PET-OMat-S (machine-learned potential) predicts that cubic MgScCu4 (space group F-43m, #216) has a lowest optical phonon at the zone centre (negative if imaginary) of 103.5 cm⁻¹.

MACE-MPA-0 (machine-learned potential) predicts that rhombohedral Al5P3AsSb (space group R3m, #160) has a lowest optical phonon at the zone centre (negative if imaginary) of 50.81 cm⁻¹.

PET-OMAD-S (machine-learned potential) gives B19 MoRh (space group Pmma) (+2.4% uniaxial strain along [010], other dimensions held) a lowest optical phonon at the zone centre (negative if imaginary) of 95.14 cm⁻¹.

PET-OMat-S (machine-learned potential) predicts that orthorhombic MgTiZnGa (space group Pmmm, #47) has a lowest optical phonon at the zone centre (negative if imaginary) of 127.7 cm⁻¹.

MACE-MPA-0+D3(BJ) (machine-learned potential) gives trigonal ZnGa2GeO6 (space group P-3m1, #164) a lowest optical phonon at the zone centre (negative if imaginary) of 49.22 cm⁻¹.

PET-OMAD-S (machine-learned potential) gives cubic ZrAuZn2 (space group F-43m, #216) a lowest optical phonon at the zone centre (negative if imaginary) of 114.6 cm⁻¹.

MACE-MPA-0 (machine-learned potential) predicts that monoclinic ordered CdS0.25Se0.75 (space group Cm, #8) has a lowest optical phonon at the zone centre (negative if imaginary) of 34.92 cm⁻¹.

DFT (r2SCAN) predicts that monoclinic Na2YSbTe4 (space group P2/m, #10) has a lowest optical phonon at the zone centre (negative if imaginary) of 42.69 cm⁻¹, a mean electronic relative permittivity of 9.464 and a long-wavelength refractive index (mean over directions) of 3.076.

DFT (PBEsol) gives tetragonal Al3PSb2 (space group I-4m2, #119) (at a pressure of 3 GPa) a lowest optical phonon at the zone centre (negative if imaginary) of 51.39 cm⁻¹, a mean lattice thermal conductivity at 300 K of 19.01 W/(m K), a lattice thermal conductivity across the c axis at 300 K of 21.85 W/(m K) and a mean lattice thermal conductivity at 300 K with a single isotope of each element of 19.19 W/(m K).

DFT (PBEsol) gives AgCuIn2Se4 (space group I-4) a lowest optical phonon at the zone centre (negative if imaginary) of 39.64 cm⁻¹.

EAM (force field) predicts that orthorhombic TaMo3Au2 (space group Amm2, #38) (remark: doubtful: it relaxed to a cell whose proportions differ from the given one's by over 8%) has a lowest optical phonon at the zone centre (negative if imaginary) of 36.40 cm⁻¹.

hybrid DFT (HSE06) predicts that tetragonal WFe3Si2 (space group P4/mmm, #123) (+0.75% strain applied along the [100] axis) has a lowest optical phonon at the zone centre (negative if imaginary) of 130.4 cm⁻¹.

DFT (PBEsol) predicts that rhombohedral Sc3GaAlN5 (space group R3m, #160) (-1.5% strain applied along the [0001] axis) has a lowest optical phonon at the zone centre (negative if imaginary) of 63.55 cm⁻¹, a mean electronic relative permittivity of 6.434, a long-wavelength refractive index (mean over directions) of 2.536 and a birefringence (extraordinary less ordinary index) of -0.053.

vdW-DF3-opt2 gives SrSi2-type barium disilicide (+1% strain applied along the [001] axis) a lowest optical phonon at the zone centre (negative if imaginary) of 55.90 cm⁻¹.

r2SCAN+rVV10 predicts that trigonal TiSnPtSe6 (space group P312, #149) (at a pressure of 3 GPa) has a lowest optical phonon at the zone centre (negative if imaginary) of -77.50 cm⁻¹.

SevenNet-0 (machine-learned potential) gives ZrTiP2O (space group C2/m) a lowest optical phonon at the zone centre (negative if imaginary) of 48.22 cm⁻¹.